## cubic ordered Mg₀.₇₅Cd₀.₂₅S (space group #215)
r2SCAN meta-GGA results
crystallographic density Dx: 2.79 g/cm3
formation energy with respect to competing phases: 24 meV atom⁻¹
crystal binding energy relative to isolated atoms: 3.69 eV atom⁻¹